First-principles data

* monoclinic RbNb<sub>3</sub>O<sub>7</sub>(O<sub>2</sub>) in C2/m: HSE V/N 15 Å³/atom
* trigonal ordered Hg<sub>2</sub>TiTe<sub>1.5</sub>S<sub>0.5</sub> in P-3m1: r²SCAN density ρ 8.21 g cm⁻³, decomposition energy ΔE<sub>d</sub> (compound minus competing phases) 55 meV/atom, cohesive energy per atom 2.66 eV per atom, density of states at the Fermi level 0.37 per eV per atom
* triclinic Zr<sub>10</sub>ON<sub>10</sub> in P1: r²SCAN net spin moment 0.0 Bohr magnetons per atom
* rhombohedral BaTiO<sub>3</sub>, Sb<sub>Ti</sub>: the study of a defect in HSE06 (with r2SCAN's lattice and size correction) HSE06 acceptor ionisation energy of the defect, measured from the top of the valence band 3.68 eV, HSE06 energy separation between the deepest defect level and the nearest band edge 0.77 eV, antimony donor binding energy below the conduction band edge with the HSE06 hybrid functional 0.77 eV
* trigonal ordered Zr<sub>1.5</sub>Ti<sub>1.5</sub>W<sub>2</sub>Te<sub>1.5</sub>Se<sub>6.5</sub>S<sub>2</sub> in P3: r²SCAN V/N 25 Å³/atom
* monoclinic LiAgSiS<sub>3</sub> in Cc, P<sub>S</sub>: the study of a defect (r2SCAN+rVV10, against HSE06's band edges, with one trapped carrier's self-interaction removed) energy of formation of the defect with the Fermi energy at the gap centre, in the growth limit that favours it 0.86 eV, E<sub>peak</sub> of the acceptor emission 1.96 eV, classical capture barrier 2.86 eV
* tetragonal Ca<sub>2</sub>CdSnTe<sub>4</sub>(201) surface in P4/mmm: r2SCAN+rVV10 surface energy γ 0.5 J m⁻²
* monoclinic Ta<sub>2</sub>O<sub>5</sub> in C2/c: r²SCAN shear modulus G 37 GPa, Young modulus 88 GPa; vs measured: Ta2O5 (amorphous): Young's modulus = 140 GPa (500 nm thick deposited film, nanoindentation); Ta2O5 (phase not stated): shear modulus = 58 GPa (effective C44 of textured sputtered film, surface acoustic waves)
* cubic CsRbTe in F-43m: HSE theoretical minimum direct band gap 3.00 eV, theoretical SOC-corrected band gap 2.44 eV
* orthorhombic BaMgO<sub>2</sub> in Cmcm: r²SCAN heat of formation -2.8 eV per atom
* SrW6O12 in R-3, ion: O, by: vacancy, directions: 1: r2SCAN (on a learned potential's structures, which DFT didn't relax again where its forces were small, with any size correction from that potential's own relaxations) E<sub>m</sub>(V_O) along the lowest-barrier path 1.62 eV
* orthorhombic Hf<sub>2</sub>Nb<sub>3</sub>Al<sub>2</sub>Si<sub>2</sub> in Pnma: r²SCAN heat of formation -0.6 eV per atom
* Pt3Au in P4/mmm: r²SCAN heat of formation 0.0 eV per atom
* tetragonal AgInS<sub>2</sub>: r2SCAN+rVV10 theoretical band gap 0.8 eV; vs measured: band gap = 1.9 eV (chalcopyrite, direct, at unspecified low temperature, electroreflectance)
* hexagonal WSi<sub>2</sub>N<sub>4</sub> in P6<sub>3</sub>/mmc: r2SCANh theoretical band gap 2.6 eV
* hexagonal Sc<sub>3</sub>Ti<sub>2</sub>Si<sub>3</sub> in P6<sub>3</sub>/mcm: r²SCAN shear modulus G 85 GPa, Young modulus 199 GPa